the Ag3GaLa2 (001) surface (space group Pmm2) (Ag termination above Ag and La) was studied in r2SCAN meta-GGA, where its electron work function equals 3.79 eV.
the double perovskite Ba2MgO6W (111) surface (space group Fm-3m) (a half-occupied layer of Mg termination above BaO3, from the bulk band edges) was studied in r2SCAN meta-GGA, where its ionization energy equals 4.21 eV.